First-principles data

crystal & space group & method & result \\
\hline
CsHgAsSe3 & P21/c & r2SCAN+rVV10 & shear modulus 6.6 GPa; elastic modulus (E) 17.4 GPa; lateral contraction ratio ν 0.32; theoretical density 5.60 g cm⁻³; bulk modulus −V(∂P/∂V) 16.0 GPa; elastic anisotropy index Aᵁ 5.3 \\
GaYGe & #9 & r2SCAN & small-sphere absorption in water over the 400–700 nm range 13 μm²/μm³; small-sphere absorption in water over the 700–1350 nm range 4.6 μm²/μm³ \\
AgGaI$_{4}$O$_{12}$ & #2 & r2SCAN+rVV10 & hole DOS mass m$_{dh}$ 8.6 m_0; effective valence band density of states (300 K) 6.3e+20 per cm³; energy separation between the two highest valence bands 0.03 eV \\
Rb2TlMg2Br7 & I4/mmm & r2SCAN+rVV10 & zz component of the Mg electric-field-gradient tensor in its principal axis system -0.30 ×10²¹ V/m²; Mg quadrupolar asymmetry parameter η$_{Q}$ 0.00; Mg quadrupolar coupling magnitude 1.42 MHz; highest zero-field quadrupole resonance frequency of the Mg nuclei 0.427 MHz \\